Within LAK on r²SCAN geometries, Mg-doped 3C-SiC (F-43m) with 6.25% of the Si sites substituted (3.0×10²¹ cm⁻³) (neutral dopants arranged periodically, fixed undoped r2SCAN cell, without spin-orbit interaction) (remark: not checked against measurements; its carriers are neither clearly free nor bound; the valence band edge is ill-defined) is found to have a dopant-induced shift ΔE of the lowest-lying sublevel of the minority-spin valence-band edge of -0.370 eV, a spectral weight of the lowest VBM-derived level (minority spin) of 49 %, a dopant-induced shift ΔE of the second-lowest sublevel of the minority-spin valence-band edge of 0.725 eV and a minority-spin spectral weight carried by the second-lowest level arising from the splitting of the valence band maximum (VBM) of 47 %. Within LAK on r²SCAN+rVV10 geometries, 2H-MoTe2 (P63/mmc) with Sn on 4.17% of the Mo sites (5.4×10²⁰ cm⁻³) (bulk layered crystal, periodic array of neutral dopants, at the undoped r2SCAN+rVV10 lattice, no spin-orbit coupling) (remark: not checked against measurements; the valence band edge is ill-defined) is found to have a dopant-induced shift ΔE of the lowest-lying sublevel of the minority-spin valence-band edge of -0.125 eV, a spectral weight of the lowest VBM-derived level (minority spin) of 63 %, a dopant-induced shift ΔE of the second-lowest sublevel of the minority-spin valence-band edge of -0.022 eV and a minority-spin spectral weight carried by the second-lowest level arising from the splitting of the valence band maximum (VBM) of 23 %. W-doped MgZnO2 (Pmc2₁) with 3.12% of the Mg sites replaced by W (6.6×10²⁰ cm⁻³) (ordered (non-random) alloy, ordered array of neutral dopants, undoped-host r2SCAN cell, site point group Cs, SOC off) was studied in TASK on r²SCAN geometries (remark: not checked against measurements; another form is close in energy, and other methods may prefer it), where its doping-induced shift of the lowest level of the split valence band edge (majority spin) equals -0.082 eV, its share of the majority-spin VBM spectral weight carried by the lowest split level equals 32 %, its majority-spin VB edge shift (doped − undoped), second-lowest split level equals 0.033 eV and its spectral weight of the second-lowest majority-spin level derived from the valence-band edge equals 56 %. Within LAK on r²SCAN geometries, 4H-SiC (P63mc) with S on 6.25% of the Si sites (3.0×10²¹ cm⁻³) (periodic array of neutral dopants, site beside 4 C (quasi-cubic), at the undoped r2SCAN lattice, site symmetry m, no spin-orbit coupling) (remark: not checked against measurements) is found to have a doping shift ΔEv of the lowest-energy component of the split VB edge of -0.067 eV, a spectral weight w of the lowest-lying state split from the VB edge of 43 %, a doping-induced shift of the second-lowest VBM-derived level of 0.180 eV and a second-lowest-sublevel spectral weight of the split valence band edge Ev of 37 %. Within TASK on r²SCAN+rVV10 geometries, N-doped 2H-MoTe2 (P63/mmc) with 1% of Te sites substituted (2.6×10²⁰ cm⁻³) (layered crystal in bulk form, neutral dopant superlattice, r2SCAN+rVV10 cell parameters of the undoped host, SOC excluded) (remark: not checked against measurements; its carriers are neither clearly free nor bound; the valence band edge is ill-defined) is found to have a dopant-induced shift ΔE of the lowest-lying sublevel of the minority-spin valence-band edge of -0.111 eV, a spectral weight of the lowest VBM-derived level (minority spin) of 57 %, a dopant-induced shift ΔE of the second-lowest sublevel of the minority-spin valence-band edge of 0.320 eV and a minority-spin spectral weight carried by the second-lowest level arising from the splitting of the valence band maximum (VBM) of 35 %. Within LAK on r²SCAN geometries, 4H-SiC (P63mc) with S on 2.78% of the Si sites (1.3×10²¹ cm⁻³) (periodic array of neutral dopants, site beside 4 C (hexagonal), at the undoped r2SCAN lattice, site symmetry m, no spin-orbit coupling) (remark: not checked against measurements; another form is close in energy, and other methods may prefer it) is found to have a doping shift ΔEv of the lowest-energy component of the split VB edge of -0.394 eV, a spectral weight w of the lowest-lying state split from the VB edge of 11 %, a doping-induced shift of the second-lowest VBM-derived level of -0.037 eV, a second-lowest-sublevel spectral weight of the split valence band edge Ev of 48 %, a doping-induced shift of the third-lowest level into which the valence band edge splits of 0.202 eV and a spectral weight of the third-lowest level of the split top of the valence band of 30 %. Ge (Fd-3m) with V on 1.56% of the Ge sites (6.8×10²⁰ cm⁻³) (periodic array of neutral dopants, at the undoped r2SCAN lattice, no spin-orbit coupling, conduction band edge taken at L) was studied in TASK on r²SCAN geometries (remark: not checked against measurements), where its doping-induced shift of the lowest level of the split valence band edge (majority spin) equals -0.197 eV, its share of the majority-spin VBM spectral weight carried by the lowest split level equals 81 %, its majority-spin VB edge shift (doped − undoped), second-lowest split level equals 1.382 eV and its spectral weight of the second-lowest majority-spin level derived from the valence-band edge equals 12 %. Tl-doped Si3Ge (P-4m2, 1.5×10²¹ cm⁻³, 12.5% of Ge sites substituted) (atomically ordered alloy, neutral dopants on a regular lattice, r2SCAN cell of the dopant-free crystal, SOC off) was studied in TASK on r²SCAN geometries (remark: not checked against measurements), where its doping shift ΔEv of the lowest-energy component of the split VB edge equals -0.926 eV, its spectral weight w of the lowest-lying state split from the VB edge equals 14 %, its doping-induced shift of the second-lowest VBM-derived level equals 0.371 eV and its second-lowest-sublevel spectral weight of the split valence band edge Ev equals 83 %. Within HSE06 on r²SCAN geometries, substitutionally Al-doped Zn2SnO4 (P4122) (12.5% of Zn sites, 3.1×10²¹ cm⁻³) (r2SCAN cell dimensions of the dopant-free crystal, periodic neutral dopants on 6-coordinate sites with O ligands, spin-orbit effects excluded) (remark: not checked against measurements; the valence band edge is ill-defined) is found to have a doping shift ΔEv of the lowest-energy component of the split VB edge of -1.509 eV, a spectral weight w of the lowest-lying state split from the VB edge of 10 %, a doping-induced shift of the second-lowest VBM-derived level of -0.087 eV, a second-lowest-sublevel spectral weight of the split valence band edge Ev of 49 %, a doping-induced shift of the third-lowest level into which the valence band edge splits of 0.079 eV and a spectral weight of the third-lowest level of the split top of the valence band of 24 %. ZnO (P63mc) with B on 1.39% of the Zn sites (5.9×10²⁰ cm⁻³) (periodic array of neutral dopants, at the undoped r2SCAN lattice, no spin-orbit coupling) was studied in LAK on r²SCAN geometries (remark: not checked against measurements), where its doping shift ΔEv of the lowest-energy component of the split VB edge equals -0.290 eV, its spectral weight w of the lowest-lying state split from the VB edge equals 12 %, its doping-induced shift of the second-lowest VBM-derived level equals 0.009 eV and its second-lowest-sublevel spectral weight of the split valence band edge Ev equals 80 %. Zn2SnO4 (P4122) with W on 6.25% of the Zn sites (1.5×10²¹ cm⁻³) (periodic array of neutral dopants, site beside 6 O, at the undoped r2SCAN lattice, site symmetry 2, no spin-orbit coupling) was studied in HSE06 on r²SCAN geometries (remark: not checked against measurements), where its doping-induced shift of the lowest level of the split valence band edge (majority spin) equals -0.459 eV, its share of the majority-spin VBM spectral weight carried by the lowest split level equals 10 %, its majority-spin VB edge shift (doped − undoped), second-lowest split level equals -0.090 eV, its spectral weight of the second-lowest majority-spin level derived from the valence-band edge equals 45 %, its ΔE of the third-lowest VBM-derived level on doping, majority spin equals 0.008 eV and its majority-spin weight of the third-lowest level split from the VBM equals 26 %. Ca-substituted GaN (P63mc, Ga-site dopant fraction 6.25%, dopant concentration 2.7×10²¹ cm⁻³) (neutral dopants arranged periodically, fixed undoped r2SCAN cell, without spin-orbit interaction) was studied in HSE06 on r²SCAN geometries (remark: not checked against measurements; the valence band edge is ill-defined), where its dopant-induced shift ΔE of the lowest-lying sublevel of the minority-spin valence-band edge equals -0.093 eV, its spectral weight of the lowest VBM-derived level (minority spin) equals 71 %, its dopant-induced shift ΔE of the second-lowest sublevel of the minority-spin valence-band edge equals 0.819 eV and its minority-spin spectral weight carried by the second-lowest level arising from the splitting of the valence band maximum (VBM) equals 21 %. P63mc 4H-SiC with 1.56% substitution of Si by Tl (7.6×10²⁰ cm⁻³) (ordered neutral h-site dopants, 4 C neighbors, undoped-host lattice (r2SCAN), site sym. 3m, w/o SOC) was studied in TASK on r²SCAN geometries (remark: not checked against measurements; another form is close in energy, and other methods may prefer it; its carriers are neither clearly free nor bound; the valence band edge is ill-defined), where its doping-induced shift of the lowest level of the split valence band edge (majority spin) equals -0.214 eV, its share of the majority-spin VBM spectral weight carried by the lowest split level equals 39 %, its majority-spin VB edge shift (doped − undoped), second-lowest split level equals 0.148 eV and its spectral weight of the second-lowest majority-spin level derived from the valence-band edge equals 58 %. GaAs (space group F-43m) doped with 6.9×10²⁰ cm⁻³ Cl occupying 3.12% of the As sublattice (periodically repeated neutral impurities of C2v symmetry, r2SCAN lattice of the pure host, spin-orbit coupling not included) was studied in LAK on r²SCAN geometries (remark: not checked against measurements), where its doping shift ΔEv of the lowest-energy component of the split VB edge equals -0.111 eV, its spectral weight w of the lowest-lying state split from the VB edge equals 59 %, its doping-induced shift of the second-lowest VBM-derived level equals 0.074 eV and its second-lowest-sublevel spectral weight of the split valence band edge Ev equals 29 %. Within LAK on r²SCAN geometries, Zn2SnO4 (P4122) with Mo on 6.25% of the Zn sites (1.5×10²¹ cm⁻³) (periodic array of neutral dopants, site beside 6 O, at the undoped r2SCAN lattice, no spin-orbit coupling) (remark: not checked against measurements) is found to have a doping-induced shift of the lowest level of the split valence band edge (majority spin) of -0.444 eV, a share of the majority-spin VBM spectral weight carried by the lowest split level of 11 %, a majority-spin VB edge shift (doped − undoped), second-lowest split level of -0.090 eV, a spectral weight of the second-lowest majority-spin level derived from the valence-band edge of 42 %, a ΔE of the third-lowest VBM-derived level on doping, majority spin of 0.013 eV and a majority-spin weight of the third-lowest level split from the VBM of 29 %. Zn-doped 3C-SiC (F-43m) with 6.25% of the Si sites substituted (3.0×10²¹ cm⁻³) (neutral dopants arranged periodically, fixed undoped r2SCAN cell, without spin-orbit interaction) was studied in LAK on r²SCAN geometries (remark: not checked against measurements; its carriers are neither clearly free nor bound; the valence band edge is ill-defined), where its dopant-induced shift ΔE of the lowest-lying sublevel of the minority-spin valence-band edge equals -0.415 eV, its spectral weight of the lowest VBM-derived level (minority spin) equals 46 %, its dopant-induced shift ΔE of the second-lowest sublevel of the minority-spin valence-band edge equals 0.765 eV and its minority-spin spectral weight carried by the second-lowest level arising from the splitting of the valence band maximum (VBM) equals 48 %. P63mc 4H-SiC with 1.56% substitution of Si by In (7.6×10²⁰ cm⁻³) (ordered neutral h-site dopants, 4 C neighbors, undoped-host lattice (r2SCAN), site sym. 3m, w/o SOC) was studied in LAK on r²SCAN geometries (remark: not checked against measurements; another form is close in energy, and other methods may prefer it; its carriers are neither clearly free nor bound; the valence band edge is ill-defined), where its dopant-induced shift ΔE of the lowest-lying sublevel of the minority-spin valence-band edge equals -0.177 eV, its spectral weight of the lowest VBM-derived level (minority spin) equals 48 %, its dopant-induced shift ΔE of the second-lowest sublevel of the minority-spin valence-band edge equals 0.230 eV and its minority-spin spectral weight carried by the second-lowest level arising from the splitting of the valence band maximum (VBM) equals 50 %. Within r2SCAN meta-GGA, La-doped ZnO (P63mc, 1.39% of Zn sites substituted, 5.9×10²⁰ cm⁻³) (neutral dopants arranged periodically, fixed undoped r2SCAN cell, without spin-orbit interaction) (remark: not checked against measurements) is found to have a doping shift ΔEv of the lowest-energy component of the split VB edge of -0.250 eV, a spectral weight w of the lowest-lying state split from the VB edge of 10 %, a doping-induced shift of the second-lowest VBM-derived level of 0.023 eV and a second-lowest-sublevel spectral weight of the split valence band edge Ev of 85 %. Within TASK on r²SCAN+rVV10 geometries, HfS2 (P-3m1) with Re on 4.17% of the Hf sites (6.2×10²⁰ cm⁻³) (bulk layered crystal, periodic array of neutral dopants, at the undoped r2SCAN+rVV10 lattice, no spin-orbit coupling) (remark: not checked against measurements) is found to have a doping-induced shift of the lowest level of the split valence band edge (majority spin) of -0.042 eV, a share of the majority-spin VBM spectral weight carried by the lowest split level of 8 %, a majority-spin VB edge shift (doped − undoped), second-lowest split level of 0.000 eV and a spectral weight of the second-lowest majority-spin level derived from the valence-band edge of 92 %. Sb_Ti-doped cubic SrTiO3 (Pm-3m) at 3.7% Ti-site occupancy (6.2×10^20 cm^-3) (neutral dopants arranged periodically, fixed undoped r2SCAN cell, without spin-orbit interaction) was studied in TASK on r²SCAN geometries (remark: not checked against measurements; forms that distort the whole host were lower), where its doping shift ΔEv of the lowest-energy component of the split VB edge equals -0.166 eV, its spectral weight w of the lowest-lying state split from the VB edge equals 15 %, its doping-induced shift of the second-lowest VBM-derived level equals -0.029 eV and its second-lowest-sublevel spectral weight of the split valence band edge Ev equals 84 %. Within HSE06 on r²SCAN geometries, Si-doped AlAs (F-43m, 6.25% of As sites substituted, 1.4×10²¹ cm⁻³) (neutral dopants arranged periodically, fixed undoped r2SCAN cell, without spin-orbit interaction) (remark: not checked against measurements) is found to have a doping shift ΔEv of the lowest-energy component of the split VB edge of -0.555 eV, a spectral weight w of the lowest-lying state split from the VB edge of 12 %, a doping-induced shift of the second-lowest VBM-derived level of 0.252 eV and a second-lowest-sublevel spectral weight of the split valence band edge Ev of 87 %. AlAs (F-43m) with Ge on 1.56% of the As sites (3.4×10²⁰ cm⁻³) (periodic array of neutral dopants, at the undoped r2SCAN lattice, no spin-orbit coupling) was studied in r2SCAN meta-GGA (remark: not checked against measurements; its carriers are neither clearly free nor bound; the valence band edge is ill-defined), where its doping shift ΔEv of the lowest-energy component of the split VB edge equals -0.181 eV, its spectral weight w of the lowest-lying state split from the VB edge equals 32 %, its doping-induced shift of the second-lowest VBM-derived level equals 0.150 eV and its second-lowest-sublevel spectral weight of the split valence band edge Ev equals 68 %. Ge-doped AlAs (F-43m, 6.25% of As sites substituted, 1.4×10²¹ cm⁻³) (neutral dopants arranged periodically, fixed undoped r2SCAN cell, without spin-orbit interaction) was studied in r2SCAN meta-GGA (remark: not checked against measurements), where its doping shift ΔEv of the lowest-energy component of the split VB edge equals -0.483 eV, its spectral weight w of the lowest-lying state split from the VB edge equals 17 %, its doping-induced shift of the second-lowest VBM-derived level equals 0.283 eV and its second-lowest-sublevel spectral weight of the split valence band edge Ev equals 82 %. bulk Si (Fd-3m) containing Zn_Si defects at a site fraction of 1.56% (7.7×10²⁰ cm⁻³) (neutral dopants arranged periodically, fixed undoped r2SCAN cell, without spin-orbit interaction) was studied in LAK on r²SCAN geometries (remark: not checked against measurements; its carriers are neither clearly free nor bound; the valence band edge is ill-defined), where its dopant-induced shift ΔE of the lowest-lying sublevel of the minority-spin valence-band edge equals -0.452 eV, its spectral weight of the lowest VBM-derived level (minority spin) equals 30 %, its dopant-induced shift ΔE of the second-lowest sublevel of the minority-spin valence-band edge equals 0.387 eV and its minority-spin spectral weight carried by the second-lowest level arising from the splitting of the valence band maximum (VBM) equals 68 %. Within r2SCAN meta-GGA, Tl-doped 3C-SiC (F-43m) with 6.25% of the Si sites substituted (3.0×10²¹ cm⁻³) (neutral dopants arranged periodically, fixed undoped r2SCAN cell, without spin-orbit interaction) (remark: not checked against measurements; its carriers are neither clearly free nor bound; the valence band edge is ill-defined) is found to have a doping shift ΔEv of the lowest-energy component of the split VB edge of -0.594 eV, a spectral weight w of the lowest-lying state split from the VB edge of 33 %, a doping-induced shift of the second-lowest VBM-derived level of 0.310 eV and a second-lowest-sublevel spectral weight of the split valence band edge Ev of 56 %. substitutionally Si-doped Zn2SnO4 (P4122) (25% of Sn sites, 3.1×10²¹ cm⁻³) (neutral dopants arranged periodically, fixed undoped r2SCAN cell, without spin-orbit interaction) was studied in TASK on r²SCAN geometries (remark: not checked against measurements), where its doping shift ΔEv of the lowest-energy component of the split VB edge equals -0.028 eV, its spectral weight w of the lowest-lying state split from the VB edge equals 27 %, its doping-induced shift of the second-lowest VBM-derived level equals 0.071 eV, its second-lowest-sublevel spectral weight of the split valence band edge Ev equals 45 %, its doping-induced shift of the third-lowest level into which the valence band edge splits equals 0.262 eV and its spectral weight of the third-lowest level of the split top of the valence band equals 20 %. Within r2SCAN meta-GGA, 3C-SiC (F-43m) with In on 6.25% of the C sites (3.0×10²¹ cm⁻³) (periodic array of neutral dopants, at the undoped r2SCAN lattice, no spin-orbit coupling) (remark: not checked against measurements; the valence band edge is ill-defined) is found to have a doping-induced shift of the lowest level of the split valence band edge (majority spin) of -0.566 eV, a share of the majority-spin VBM spectral weight carried by the lowest split level of 67 %, a majority-spin VB edge shift (doped − undoped), second-lowest split level of 1.867 eV and a spectral weight of the second-lowest majority-spin level derived from the valence-band edge of 24 %. Cl_O-doped cubic SrTiO3 (Pm-3m) at 1.23% O-site occupancy (6.2×10^20 cm^-3) (neutral dopants arranged periodically, fixed undoped r2SCAN cell, without spin-orbit interaction) was studied in TASK on r²SCAN geometries (remark: not checked against measurements; forms that distort the whole host were lower), where its doping shift ΔEv of the lowest-energy component of the split VB edge equals -0.052 eV, its spectral weight w of the lowest-lying state split from the VB edge equals 64 %, its doping-induced shift of the second-lowest VBM-derived level equals 0.001 eV and its second-lowest-sublevel spectral weight of the split valence band edge Ev equals 33 %. the 2H polytype of MoTe2 (P63/mmc) with arsenic replacing 6.25% of the tellurium (1.6×10²¹ dopant atoms per cm³) (layered crystal in bulk form, neutral dopant superlattice, r2SCAN+rVV10 cell parameters of the undoped host, SOC excluded) was studied in HSE06 on r²SCAN+rVV10 geometries (remark: not checked against measurements; its carriers are neither clearly free nor bound; the valence band edge is ill-defined), where its doping shift ΔEv of the lowest-energy component of the split VB edge equals -0.406 eV, its spectral weight w of the lowest-lying state split from the VB edge equals 38 %, its doping-induced shift of the second-lowest VBM-derived level equals 0.603 eV and its second-lowest-sublevel spectral weight of the split valence band edge Ev equals 57 %.